With HSE06-D3(BJ)//r²SCAN+rVV10 with a ωB97M-V cluster correction, we obtain for the reaction I* + H* → HI(g) (recombinative desorption) at neighbouring atoms of two dimers in one row (Ge-I and Ge-H) on 2×1-reconstructed Ge(001), otherwise H-terminated (2.56 nm² cell) (remark: r2SCAN+rVV10 missed its lab check on barriers; no saddle was found) an activation barrier of 2.81 eV.
Calculations on the reaction O-SiHCl2* + H2O → O-SiCl2(OH)* + H2 (co-reactant's ligand exchange; following O-H* + SiHCl3 → O-SiHCl2* + HCl; the grafted Si is bonded to one O of the surface) on (101) face of α-cristobalite (SiO2) bearing 4.9 single silanols (≡Si–OH) per square nanometre (1.63 nm² cell) with HSE06-D3(BJ)//r²SCAN+rVV10 with a CCSD(T) cluster correction (remark: r2SCAN+rVV10 missed its lab check on barriers) yield an activation barrier (from the adsorbed state) of 1.60 eV, a transition-state energy (relative to the separated reactants) of 0.92 eV and a reverse barrier (from the adsorbed products) of 2.15 eV.
With RPBE//r²SCAN+rVV10, we obtain for the etch step (*Si)(*SiH)2SiI + HI(g) → (*Si)(*SiH)SiI2 + *SiH2 (HI breaking the Si-Si chain bond) on Si(110), with one H on each top Si atom (1.25 nm² cell) (remark: r2SCAN+rVV10 missed its lab check on barriers; no saddle was found) an activation barrier (from the adsorbed state) of 2.21 eV.